First-principles data

When the dissociation of adsorbed CH<sub>2</sub>CO into adsorbed CH<sub>2</sub>C and O on Ru(10-11) is calculated with RPBE//rev-vdW-DF2 (remark: not checked against measurements), the Δ<sub>r</sub>E for separately adsorbed species is -0.85 eV.
We ran r2SCAN on a Ga atom (bonded to 4 O; 2.32 Å from the defect) at interstitial H (charge -1; as H on metal; nearest metals In at 1.8 Å, Ga at 2.3 Å, Ga at 2.7 Å, Zn at 2.8 Å and Zn at 3.0 Å) in amorphous In-Ga-Zn oxide (In:Ga:Zn = 4:2:3) (remark: such values missed their lab check; a learned potential made the glass; usually not the lowest form at this charge) and found that its ⁷¹Ga QCC (C_Q) is 16.0 MHz and its quadrupole asymmetry parameter η is 0.71.
When the reaction [C2H5O]* + Hf(NMe2)4 → NMe2* + [C2H5O]Hf(NMe2)3 (Hf(NMe2)4 = tetrakis(dimethylamido)hafnium) at a full inhibitor layer of ethanol (bound by EtOH + OH* → C2H5O* + H2O; 5.6 per nm²) on Cu2O(100) with 5.6 bridging OH per nm² (a model of copper's native oxide) (1.43 nm² cell, gas at 10 Pa) is calculated with transition-state theory on optB88-vdW//r2SCAN+rVV10 (remark: not checked against measurements; a higher saddle may lie on the way; from a constrained structure, not a true saddle; in the adsorbed product the ligand only bridges to the surface; with estimated vibrations), the log10 of the site-normalized net reaction rate in s⁻¹ at 150 °C, with competing channels neglected is -23.3, the log10 of the site-normalized net reaction rate in s⁻¹ at 250 °C, with competing channels neglected is -19.9 and the log10 of the site-normalized net reaction rate in s⁻¹ at 350 °C, with competing channels neglected is -17.5.
We ran PBE0-D3(BJ)//ωB97X-D3(BJ) on the ionizing collision of an electron with a free CHF<sub>2</sub>OCH<sub>3</sub> molecule producing CHF<sub>2</sub>OCH<sub>2</sub> + H⁺ + 2e (parent molecule: difluoromethyl methyl ether) and found that its 0 K thermochemical limit for the reaction is 17.72 eV.
When an O atom (bonded to 3 In and 1 Ga; 2.74 Å from the defect) at an O vacancy holding one H (charge +1; as H on metal; the missing O was bonded to 2 In and 1 Ga; nearest metals Ga at 1.9 Å, In at 2.1 Å, In at 2.5 Å, Ga at 3.5 Å and In at 3.5 Å) in amorphous InGaZnO<sub>4</sub> quenched at 270 K/ps is calculated with LAK on r2SCAN geometries (remark: such values missed their lab check; a learned potential made the glass), the ¹⁷O quadrupolar coupling constant C_Q is 2.85 MHz.
When randomly placed Si vacancies in CoSi<sub>2</sub> [Fm-3m] (2.9 defects per 100 lattice sites, i.e. 4% of the Si sublattice, static lattice, directionally averaged) is calculated with r2SCAN + Kubo-Greenwood on PBEsol geometries (remark: not checked against measurements), the electrical resistivity in the T → 0 limit is 57.1 μΩ cm and the ratio of residual resistivity ρ<sub>0</sub> to defect content is 20 μΩ cm per % of sites.
We ran r2SCAN on the F-43m GaAs host with silicon incorporated at 3.12% of the gallium lattice positions (6.9×10²⁰ cm⁻³) (periodically repeated neutral dopants, lattice constants fixed at the undoped r2SCAN values, no SOC) (remark: not checked against measurements) and found that its zone-folding-corrected Fermi velocity ratio v<sub>F</sub>(doped)/v<sub>F</sub>(undoped band) is 0.99, its spectral weight of the unfolded band at the Fermi surface is 84 %, its Si-projected weight of the band at E<sub>F</sub> is 6.2 % and its fraction of the band on the replaced host atom prior to doping, at the Fermi surface is 1.9 %.
When the aqueous cleavage of the Si-O bond of Si(CH2NH2)(OH)2-OSiH3 (a cluster model of a low-k film or a silane's monolayer) by water (+3 explicit H2O, pure H2O, associative) is calculated with LC-ωPBE-D3(BJ)/SMD//B3LYP-D4 (remark: this method missed its lab check), the activation free energy at 25 °C (largest rise from the reactants or any earlier minimum) is 53.6 kJ mol⁻¹ and the base-10 logarithm of the per-bond Eyring rate (s⁻¹) in neat water at 25 °C is 3.4.
When H⁺ release from aqueous [Ni(OH)(H<sub>2</sub>O)<sub>5</sub>]⁺ to form dissolved [Ni(OH)<sub>2</sub>(H<sub>2</sub>O)<sub>4</sub>] is calculated with ωB97M-V/SMD//B3LYP-D4 with no outer waters and a literature proton hydration energy (remark: this method missed its lab check; the method's mean absolute error on like measurements is 4.1 log units), the acidity constant pK_a at 25 °C is 13.4 and the Δ<sub>r</sub>G° at 25 °C is 76.7 kJ mol⁻¹.
When the reaction Si3H8(g) → SiH(SiH3)2* + H* (dissociative adsorption) at the two atoms of one dimer (bare Ge and bare Ge) on clean (001) surface of germanium with 2×1 periodicity (A = 2.56 nm² per surface cell) is calculated with HSE06-D3(BJ)//r2SCAN+rVV10 (remark: not checked against measurements), the E<sub>ads</sub> before reaction (negative = bound) is -1.07 eV and the reaction energy relative to the separated reactants is -2.31 eV.
We ran r2SCAN+rVV10 on the reaction Si-O + H2 → Si-H + H-O of one molecule with one Si-O bond in amorphous SiO<sub>2</sub> network (reacted configuration for one typical 1.63 Å bond, starting first shell of attacked Si: 4 O, of departing O: 2 Si, starting angle at O 142°) (remark: a learned potential made the glass) and found that its Bader charge on the attacked Si atom is 3.14 e, its Bader effective charge of the departing O atom is -1.47 e, its QTAIM charge of the molecule's attacking H atom is -0.66 e and its net Bader charge on the transferring H is 0.66 e.
We ran DD-PBE0 on HSE06 geometries on a vacancy of O next to interstitial H in Si2N2O [Cmc21] (charge -2, spin 1/2, about C1 symmetry, nucleus: N with 3 Si at 1.70 to 1.83 Å, 3.46 Å from the atom with the most spin) and found that its ¹⁴N Fermi contact hyperfine constant is 41.1 MHz, its ¹⁴N anisotropic hyperfine constant b (A∥ = a + 2b) is 1.82 MHz, its ¹⁴N quadrupole coupling constant e²qQ/h is -2.15 MHz and its net spin within the atom's Voronoi cell is 0.055 electrons.
When Li<sub>i</sub> diffusion in m-HfO<sub>2</sub> (path: the lowest for long-range travel within one plane, charge +1) is calculated with PBEsol (remark: not checked against measurements), the lowest eigenvalue of the saddle-point elastic dipole tensor relative to the orientation-averaged ground state (positive for lattice expansion) is -5.0 eV, the second-largest eigenvalue of the migration dipole tensor P<sub>sad</sub> − ⟨P<sub>gs</sub>⟩, ground state averaged over its orientations, positive sign for dilation is 8.0 eV and the largest eigenvalue of ΔP<sub>ij</sub> = P<sub>ij</sub>(saddle) − ⟨P<sub>ij</sub>(ground state)⟩ averaged over orientations (positive for lattice expansion) is 9.9 eV.
When interstitial B in zinc-blende SiGe [F-43m] (an ordered alloy, charge +1, C3v symmetry, local vibrational mode: the 2nd highest of 3 found about its light atoms, mostly of atoms other than the defect's B, in a phonon gap) is calculated with RPBE at r2SCAN's lattice (remark: its lab check passed, but had no case like this; the structure may be metastable in r2SCAN; further local modes may be missing), the harmonic frequency calculated in the 64-atom host supercell with one k-point is 269 cm⁻¹.
We ran rev-vdW-DF2 on CHCHO(ads) → HCO(ads) + CH(ads) on Mo(111) (remark: this method missed its lab check) and found that its activation barrier relative to the adsorbed reactant is 0.71 eV.
When an adlayer of SiH on Ni/Si-terminated NiSi(010) (axes b < a < c) (1.16 nm² cell) is calculated with optB88-vdW//rev-vdW-DF2 (remark: not checked against measurements), the mean formation energy per adsorbate at 0.9 per nm², against SiH<sub>4</sub>(g) and H<sub>2</sub>(g) is -0.73 eV, the mean formation energy per adsorbate at 6.9 per nm², against SiH<sub>4</sub>(g) and H<sub>2</sub>(g) is -0.86 eV and the mean formation energy per adsorbate at 13.9 per nm², against SiH<sub>4</sub>(g) and H<sub>2</sub>(g) is -0.35 eV.